First-principles data

## hydroxylated wurtzite ZnO(101̄0) (OH_t 3.0 nm⁻², OH_br 3.0 nm⁻², H₂O 3.0 nm⁻²), Sn atom (in C6H18N3Sn; bonded to 3 N, and to 2 O of the surface) of the adsorbed product of the step O-H* + Sn(NMe2)4 → O-Sn(NMe2)3* + HNMe2, coverage 0.75 per nm²
r2SCAN+rVV10 results
remark: the product may have lower forms
shortest bond length Sn-N: 2.03 Å
longest bond length Sn-N: 2.12 Å
shortest bond length Sn-O (to the surface): 2.04 Å
longest bond length Sn-O (to the surface): 2.18 Å
height above the adsorbate-free surface's top heavy atom: 1.5 Å